First-principles data

We ran GGA-PBEsol on AlTlBiAsTe4 [P2/m, monoclinic] (remark: doubtful: the cell and its end members may not have kept one structure) and found that its Tl2BiAsTe4–Al2BiAsTe4 mixing energy (P2/m endmembers as reference) is 62.31 meV/atom.